a-Al<sub>2</sub>O<sub>3</sub> (7.2 OH/nm²), reaction Mo(CO)6 → Mo(CO)5* + CO at a full inhibitor layer of bis(dimethylamino)dimethylsilane (bound by SiMe2(NMe2)2 + H* → SiC4H12N* + C2H7N; 1.8 per nm²), less one molecule per cell,, 1.11 nm² supercell, gas pressure 10 Pa | transition-state theory on rev-vdW-DF2//r²SCAN+rVV10 (remark: not checked against measurements; an unconfirmed saddle; one patch of a glass that a learned potential made; the slab has a lower form; with estimated vibrations) | activation energy for reaction out of the adsorbed state from the Arrhenius equation at 250 °C: 1.11 eV | log10(k/s⁻¹) from the adsorbed state at 250 °C: 1.4 | log k<sub>b</sub> (base 10, backward reaction, s⁻¹) at 250 °C: 6.6 | log10 of the reactive uptake coefficient at 250 °C: -10.0
a-SiO<sub>2</sub> (4.1 OH/nm²), reaction Mo(CO)6 → Mo(CO)5* + CO at a full inhibitor layer of bis(dimethylamino)dimethylsilane (bound by SiMe2(NMe2)2 + H* → SiC4H12N* + C2H7N; 2.1 per nm²), 1.45 nm² supercell, gas pressure 10 Pa | transition-state theory on HSE06-D3(BJ)//r²SCAN+rVV10 (remark: not checked against measurements; one patch of a glass that a learned potential made; the slab has a lower form; with estimated vibrations) | activation energy for reaction out of the adsorbed state from the Arrhenius equation at 250 °C: 1.62 eV | log10(k/s⁻¹) from the adsorbed state at 250 °C: -3.1 | log k<sub>b</sub> (base 10, backward reaction, s⁻¹) at 250 °C: 9.9 | log10 of the reactive uptake coefficient at 250 °C: -14.8
bare Ru(0001) surface, reaction PhNMe2 → C8H10N* + H* (by C-H scission; PhNMe2 = N,N-dimethylaniline), 1.01 nm² supercell, gas pressure 10 Pa | transition-state theory on rev-vdW-DF2//r²SCAN+rVV10 (remark: this method missed its lab check on sticking probabilities) | activation energy for reaction out of the adsorbed state from the Arrhenius equation at 250 °C: 0.61 eV | log10(k/s⁻¹) from the adsorbed state at 250 °C: 7.0 | log k<sub>b</sub> (base 10, backward reaction, s⁻¹) at 250 °C: 4.2 | log10 of the reactive uptake coefficient at 250 °C: 0.0
amorphous HfO2 with 6.7 OH per nm², reaction O-H* + HfCp2Me2 → O-Hf(C5H5)2Me* + CH4 (HfCp2Me2 = bis(cyclopentadienyl)dimethylhafnium) at a full inhibitor layer of bis(dimethylamino)dimethylsilane (bound by SiMe2(NMe2)2 + H* → SiC4H12N* + C2H7N; 1.7 per nm²), 1.19 nm² cell, gas at 10 Pa | transition-state theory on rev-vdW-DF2//r²SCAN+rVV10 (remark: not checked against measurements; one patch of a glass that a learned potential made; with estimated vibrations) | activation energy for reaction out of the adsorbed state from the Arrhenius equation at 250 °C: 2.08 eV | log10(k/s⁻¹) from the adsorbed state at 250 °C: -8.8 | log k<sub>b</sub> (base 10, backward reaction, s⁻¹) at 250 °C: -7.8 | log10 of the reactive uptake coefficient at 250 °C: -22.6
bare W(110) surface, reaction HfCl4 → HfCl3* + Cl* at a full inhibitor layer of 2,2,6,6-tetramethyl-3,5-heptanedione (enol) (bound by Hthd → C11H19O2* + ½ H2; 1.3 per nm²), less one molecule per cell,, 1.48 nm² supercell, gas pressure 10 Pa | transition-state theory on optB88-vdW//r²SCAN+rVV10 (remark: not checked against measurements; with estimated vibrations) | activation energy for reaction out of the adsorbed state from the Arrhenius equation at 250 °C: 0.29 eV | log10(k/s⁻¹) from the adsorbed state at 250 °C: 10.3 | log k<sub>b</sub> (base 10, backward reaction, s⁻¹) at 250 °C: 11.8 | log10 of the site-normalised forward rate (s⁻¹) at 250 °C, reverse step neglected: 4.1
β-phase Si<sub>3</sub>N<sub>4</sub>(0001) covered by 6.0 OH and 6.0 NH per nm², reaction O-H* + Hf(NMe2)4 → O-Hf(NMe2)3* + HNMe2 (Hf(NMe2)4 = tetrakis(dimethylamido)hafnium) at a full inhibitor layer of (dimethylamino)trimethylsilane (bound by SiMe3(NMe2) + H* → SiC3H9* + C2H7N; 2.0 per nm²), 1.50 nm² supercell, gas pressure 10 Pa | transition-state theory on optB88-vdW//r²SCAN+rVV10 (remark: not checked against measurements; from a constrained structure, not a true saddle; the slab has a lower form; with estimated vibrations) | activation energy for reaction out of the adsorbed state from the Arrhenius equation at 250 °C: 1.13 eV | log10(k/s⁻¹) from the adsorbed state at 250 °C: 1.5 | log k<sub>b</sub> (base 10, backward reaction, s⁻¹) at 250 °C: 11.8 | log10 of the reactive uptake coefficient at 250 °C: -11.8